Simulation summary

| compound | symmetry | system | theory | remark | specific surface energy [J m⁻²] |
|---|---|---|---|---|---|
| vanadium tantalum oxide VTaO₄ | Cmmm, No. 65 | (100)-oriented surface, thickness t = 9.9 Å | LDA | doubtful: it includes the strain energy of another functional's geometry | 1.4 |